La2Pt3Zn2 (space group Cmcm) | r2SCAN | formation energy per atom: -1.02 eV per atom
Ca3Co8B6 (space group Fmmm, #69) | r2SCAN | formation energy per atom: -0.26 eV per atom